We ran r2SCAN on Sn₁₇Ta₁₂Hf₇ [Fmmm, orthorhombic] (NSP calculation) and found that its E_f is -0.18 eV/atom.

We ran r2SCAN+U on V₂AlO₄ [P4₁22, tetragonal] and found that its E_f is -2.68 eV/atom.

We ran r2SCAN on Ba₂AsN₃ [Cmcm, orthorhombic] and found that its E_f is -0.56 eV/atom.

We ran r2SCAN on Fe3CoB3 [Pnma] and found that its E_f is -0.22 eV/atom.

We ran r2SCAN on La4Al2O9 [P21/c] (no spin) and found that its E_f is -3.63 eV/atom.

We ran r2SCAN on PdFe₅ [P4/mmm, tetragonal] and found that its E_f is -0.03 eV/atom.

We ran PBEsol on SnAlCr₂Ti₄ [P4̄m2, tetragonal] and found that its E_f is -0.12 eV/atom.

When Fe₂MgY [P4/nmm, tetragonal] is calculated with r2SCAN, the E_f is -0.03 eV/atom.

We ran r2SCAN on ZnFeMn₂NbZr [C2/m, monoclinic] and found that its E_f is -0.09 eV/atom.

We ran PBE0 on BeB2O4 [Pna21] and found that its E_f is -2.59 eV/atom.

We ran r2SCAN+rVV10 on AlZn₂CuTe₄ [I4̄2m, tetragonal] and found that its E_f is -0.47 eV/atom.

When Ni₃BIO₈ [R3̄m, rhombohedral] is calculated with r2SCAN+U, the E_f is -1.09 eV/atom.

When CsRuO2 [Cmcm] is calculated with r2SCAN, the E_f is -1.22 eV/atom.

We ran r2SCAN+U on AlVO3 [P-1] and found that its E_f is -2.93 eV/atom.

We ran r2SCAN+U on W₂YO₆ [C2/m, monoclinic] and found that its E_f is -2.51 eV/atom.

We ran r2SCAN on ZnCu₂Ge₂ [R3̄m, rhombohedral] and found that its E_f is -0.02 eV/atom.

When Pt4Ge5 [P-4c2] is calculated with r2SCAN, the E_f is -0.27 eV/atom.

When CuBS₂ [Pna2₁, orthorhombic] is calculated with r2SCAN, the E_f is -0.44 eV/atom.

When TiRu3O8 [Immm] is calculated with r2SCAN, the E_f is -1.68 eV/atom.

When Ni2Rh2O5 [R-3m] is calculated with r2SCAN+U, the E_f is -0.95 eV/atom.

We ran r2SCAN+U+rVV10 on FeGeF₇ [C222₁, orthorhombic] and found that its E_f is -2.57 eV/atom.

When D024 Pt₃Zr [P6₃/mmc, hexagonal] is calculated with r2SCAN, the E_f is -1.12 eV/atom. Measurements on it find a formation enthalpy of -552 kJ/mol (298 K).

When Cu₃Mo [P3, trigonal] is calculated with r2SCAN, the E_f is 0.04 eV/atom.

We ran rev-vdW-DF2 on Cd₂BiCl₇ [P2₁, monoclinic] and found that its E_f is -1.14 eV/atom.

When GeMo₂N₄ [Amm2, orthorhombic] is calculated with r2SCAN, the E_f is -0.41 eV/atom.

When Al₃MnMg₂ [R3̄m, rhombohedral] is calculated with r2SCAN, the E_f is -0.14 eV/atom.

When InSi [P-43n] is calculated with r2SCAN, the E_f is 0.38 eV/atom.

When Au5Ge2As3 [I4/mmm] is calculated with r2SCAN+rVV10, the E_f is 0.13 eV/atom.

When NiGe₂O₅ [P1̄, triclinic] is calculated with r2SCAN+U, the E_f is -1.73 eV/atom.

When VBS₃ [R3̄, rhombohedral] is calculated with r2SCAN+rVV10, the E_f is -0.81 eV/atom.

We ran r2SCAN on Ti₃AlO₆ [P2₁/c, monoclinic] and found that its E_f is -3.17 eV/atom.

We ran r2SCAN on CaMgMn2Ge2 [P4mm] and found that its E_f is -0.44 eV/atom.